First-principles data

CsI (Fm-3m), (001) surface, 7.6 Å film
functional: HSE06@PBE
calculated minimum direct band gap: 4.885 eV
expt.: bulk CsI (Pm-3m): band gap = 6.2 eV

ordered NiGe0.25Si0.75 (R3, #146)
functional: r²SCAN+rVV10
N(E) within ~0.4 eV of EF: 0.381 states/eV per atom

B20 iron monosilicide, (001) face, 15.6-Å-thick slab
functional: r²SCAN+rVV10
remark: doubtful
workfunction: 4.65 eV

Ag (silver), (001) face, 8.2-Å-thick slab
functional: GGA-PBE
N(E) within ~0.2 eV of EF: 0.279 states/eV per atom